Simulation summary

Cu (space group Fm-3m, cubic), uniaxially strained by +2% along [111] | r²SCAN | total density of states (TDOS) at EF: 0.286 states/eV per atom | average vF: 11.51 10⁵ m/s | energy difference ΔE with respect to the unstrained lattice: 2.990 meV atom⁻¹ | applied uniaxial stress (σ > 0 for tension): 4.148 GPa
ordered Ta0.5Nb0.5C (space group P-6m2, hexagonal) | GGA-PBEsol | total density of states (TDOS) at EF: 0.804 states/eV per atom | average vF: 3.708 10⁵ m/s
AlRu3W3Si2 (space group P-62m, hexagonal) | GGA-PBE | total density of states (TDOS) at EF: 0.700 states/eV per atom
ZrN (space group Fm-3m, cubic), at 9 gigapascals | WC | total density of states (TDOS) at EF: 0.324 states/eV per atom | average vF: 10.46 10⁵ m/s
PtNiSi2 (space group Pmc21), +2% uniaxial strain along [010] | GGA-PBE | total density of states (TDOS) at EF: 0.285 states/eV per atom | energy difference ΔE with respect to the unstrained lattice: 2.753 meV atom⁻¹ | applied uniaxial stress (σ > 0 for tension): 3.085 GPa
Ni2CoCu3P3 (space group Amm2, orthorhombic), -1.5% equibiaxial strain in (010), other strain components zero | MS2 | total density of states (TDOS) at EF: 0.497 states/eV per atom
Ni2VHf (space group P4/mmm, tetragonal) | PBEsol+SOC | total density of states (TDOS) at EF: 1.358 states/eV per atom | average vF: 2.461 10⁵ m/s
VHfSi2 (space group Cmmm, orthorhombic) | GGA-PBEsol | total density of states (TDOS) at EF: 0.529 states/eV per atom | average vF: 3.815 10⁵ m/s
Mo (space group Fm-3m) | GGA-PBE | total density of states (TDOS) at EF: 1.282 states/eV per atom | average vF: 5.327 10⁵ m/s | E − E_bcc: 428.4 meV atom⁻¹
WMnSb2 (space group P-3m1, trigonal), at 6 gigapascals | LAK (remark: doubtful: the k-mesh, or the interpolation on it, may be too coarse) | total density of states (TDOS) at EF: 0.371 states/eV per atom | average vF: 4.207 10⁵ m/s | spin polarization near EF: -1.71 %
AlFe4ScN2 (space group P-6m2, hexagonal) | GGA-PBEsol (remark: not the ground state) | total density of states (TDOS) at EF: 1.239 states/eV per atom | spin polarization near EF: -56.20 % | maximum atom-resolved spin moment: 0.690 μB
SnAgNi2 (space group Fm-3m, cubic) | GGA-PBE | total density of states (TDOS) at EF: 0.584 states/eV per atom | average vF: 6.059 10⁵ m/s | Hill-averaged shear modulus GH: 30.07 GPa | Hill Young's modulus EH: 83.95 GPa | single-crystal elastic constant C11: 144.6 GPa | single-crystal elastic constant C12: 129.4 GPa
ordered Pb3P0.5As1.5 (space group R-3m, rhombohedral), biaxially strained by +1% in the (0001) plane | rev-vdW-DF2 (remark: doubtful: the k-mesh, or the interpolation on it, may be too coarse) | total density of states (TDOS) at EF: 0.183 states/eV per atom
Ga2Li (space group P6/mmm, hexagonal) | GGA-PBE | total density of states (TDOS) at EF: 0.353 states/eV per atom
InTiLa2O6 (space group P4/mmm, tetragonal) | vdW-DF-cx | total density of states (TDOS) at EF: 0.527 states/eV per atom
rock-salt TiN, uniaxially strained by -2% along [001] | PBE+D3(BJ)-ATM | total density of states (TDOS) at EF: 0.402 states/eV per atom | average vF: 7.326 10⁵ m/s | energy difference ΔE with respect to the unstrained lattice: 7.808 meV atom⁻¹ | applied uniaxial stress (σ > 0 for tension): -13.70 GPa
zeta′-GaAg2 | LDA (remark: doubtful) | total density of states (TDOS) at EF: 0.342 states/eV per atom
Pb2SbVO6 (space group P4/mmm, tetragonal) | GGA-PBEsol | total density of states (TDOS) at EF: 0.250 states/eV per atom | spin polarization near EF: 81.74 % | maximum atom-resolved spin moment: 1.186 μB
Mn (space group Im-3m, cubic) | r²SCAN | total density of states (TDOS) at EF: 1.853 states/eV per atom | average vF: 3.736 10⁵ m/s
AgPd (space group P-6m2, hexagonal) | GGA-PBE | total density of states (TDOS) at EF: 0.513 states/eV per atom | average vF: 6.205 10⁵ m/s
delta′-NbN (space group P63/mmc), -1% biaxial strain in the (11-20) plane | GGA-PBE | total density of states (TDOS) at EF: 0.195 states/eV per atom | average vF: 4.749 10⁵ m/s | energy difference ΔE with respect to the unstrained lattice: 4.524 meV atom⁻¹ | mean in-plane normal stress in the tension-positive convention: -6.680 GPa
SnCdTe2 (space group P4/nmm), at 4 GPa | GGA-PBEsol | total density of states (TDOS) at EF: 0.273 states/eV per atom
PbSiGe2 (space group P3m1, trigonal), +2.4% shear deformation between [11-20] and [1-100] | GGA-PBE | total density of states (TDOS) at EF: 0.156 states/eV per atom | average vF: 3.614 10⁵ m/s | energy difference ΔE with respect to the unstrained lattice: 1.325 meV atom⁻¹ | σ_shear: 0.656 GPa
MoNbSe3S (space group P3m1, trigonal), biaxially strained by -1.5% in the (0001) plane | GGA-PBEsol | total density of states (TDOS) at EF: 0.503 states/eV per atom